Calculated properties

trigonal BaInSrZn6 (#164), P-3m1 configuration, 0% heteroatomic pairs
functional: GGA-PBEsol
formation energy per atom: -0.20 eV atom⁻¹

cubic BNi6Sc2 (#225)
functional: SevenNet-0 (machine-learned potential)
formation energy per atom: -0.56 eV atom⁻¹

tetragonal PbSe2Sn (#123)
functional: r²SCAN
formation energy per atom: -0.54 eV atom⁻¹

orthorhombic SeSn2Te3Zn2 (#65)
functional: r²SCAN
formation energy per atom: -0.24 eV atom⁻¹

Cu2SrSnSe4 (I-42m)
functional: PET-MAD-S 1.6 (machine-learned potential)
formation energy per atom: -0.77 eV atom⁻¹

orthorhombic CaO4SrTi (#63)
functional: GGA-PBEsol
formation energy per atom: -3.17 eV atom⁻¹

Co4CP (Fddd)
functional: r²SCAN
remark: doubtful: it includes the strain energy of another functional's geometry
formation energy per atom: -0.01 eV atom⁻¹

tetragonal As2GePb (#122)
functional: PET-OMat-S (machine-learned potential)
remark: doubtful: it relaxed to a cell whose proportions differ from the given one's by over 8%
formation energy per atom: 0.09 eV atom⁻¹

tetragonal Ni4Ta3 (#139)
functional: GGA-PBEsol
formation energy per atom: -0.29 eV atom⁻¹

InTlCl6 (R-3)
functional: LDA
remark: doubtful: it includes the strain energy of another functional's geometry
formation energy per atom: -1.05 eV atom⁻¹

cubic AuCaCuLa (#216)
functional: SCAN+rVV10
formation energy per atom: -0.58 eV atom⁻¹

rhombohedral In2Ir3Sc2 (#160)
functional: GGA-PBEsol
formation energy per atom: -0.59 eV atom⁻¹

tetragonal Hg4PbSe5 (#119)
functional: PET-OMat-S (machine-learned potential)
formation energy per atom: -0.22 eV atom⁻¹

rhombohedral F6INa (#166)
functional: PET-MAD-S 1.6 (machine-learned potential)
formation energy per atom: -1.85 eV atom⁻¹

tetragonal Ag4F2Se (#139)
functional: HSE
remark: doubtful: it includes the strain energy of another functional's geometry
formation energy per atom: -0.62 eV atom⁻¹

orthorhombic NTiZr2 (#71)
functional: rMS-RPBEl
remark: doubtful: it includes the strain energy of another functional's geometry
formation energy per atom: -0.90 eV atom⁻¹

monoclinic C3La2W2 (#12)
functional: SCAN
remark: doubtful: it includes the strain energy of another functional's geometry
formation energy per atom: -0.22 eV atom⁻¹

orthorhombic Hg3MgS2Se2 (#35)
functional: r²SCAN
formation energy per atom: -0.54 eV atom⁻¹

tetragonal LaPtRuSi2 (#129)
functional: r²SCAN+rVV10
formation energy per atom: -1.07 eV atom⁻¹

orthorhombic Al4CuRh (#65)
functional: PET-OMat-S (machine-learned potential)
formation energy per atom: -0.43 eV atom⁻¹

CuSn3O4 (I4mm)
functional: rVV10
remark: not the ground state
formation energy per atom: -1.19 eV atom⁻¹

V2Pb (I4/mmm)
functional: r²SCAN
remark: doubtful
formation energy per atom: 0.22 eV atom⁻¹

Hf3NbC2Si2 (P-6m2)
functional: LDA
remark: doubtful: it includes the strain energy of another functional's geometry
formation energy per atom: -0.83 eV atom⁻¹

Fe3Mo (Pm-3n)
functional: r²SCAN
remark: doubtful
formation energy per atom: 0.16 eV atom⁻¹